First-principles data

tetragonal As3K [I4/mcm] / HSE (remark: doubtful: it includes the strain energy of another functional's geometry) / formation energy from the elements 0.23 eV per atom
rhombohedral Al5As2N2Sb [R3m] / PET-OMAD-S (machine-learned potential) / mean atomic volume 18.2 Å³ per atom